Calculated properties

At the optPBE-vdW level, SiGeSb (space group P-3m1, no. 164) shows an E$_f$ of 0.26 eV per atom.

At the HSE level, Ni$_4$NbV$_3$ (space group I4/mmm, no. 139) shows an E$_f$ of -0.08 eV per atom.

At the GGA-PBEsol level, Ni$_6$SiAs (space group P4/mmm, no. 123) shows an E$_f$ of -0.37 eV per atom.

According to r2SCAN+D3(BJ), SrTa$_2$S$_4$O$_2$ (space group C2, no. 5) (remark: doubtful: it includes the strain energy of another functional's geometry) has an E$_f$ of -2.07 eV per atom.

At the PET-MAD-S 1.6 (machine-learned potential) level, Li$_2$PdF$_3$Cl (space group Amm2, no. 38) shows an E$_f$ of -2.07 eV per atom.

According to r²SCAN, PbTi$_2$SnO$_6$ (space group R3m, no. 160) has an E$_f$ of -2.49 eV per atom.

At the HSE level, calcite lutetium borate (space group R-3c, no. 167) shows an E$_f$ of -3.24 eV per atom.

According to r²SCAN, TlAlNAs (space group R3m) has an E$_f$ of -0.05 eV per atom.

According to HSE, La$_3$Zn$_2$Ge (space group Cmmm, no. 65) has an E$_f$ of -0.52 eV per atom.

At the r²SCAN level, LuSc$_3$N$_4$ (space group P4/mmm, no. 123) shows an E$_f$ of -2.17 eV per atom.

At the LDA level, Sn3PO4F3 (space group R3) (remark: doubtful: it includes the strain energy of another functional's geometry) shows an E$_f$ of -2.29 eV per atom.

According to LDA, InTaF6 (space group R-3) has an E$_f$ of -3.00 eV per atom.